Compound & Symmetry & Functional & Remark & Mixing enthalpy with respect to R3m InAlSb2 and R3m InAlP2 [meV per atom] \\
\hline
In3Al3SbP5 & Cm & PBEsol+D3(BJ) & doubtful: it includes the strain energy of another functional's geometry & 9.154 \\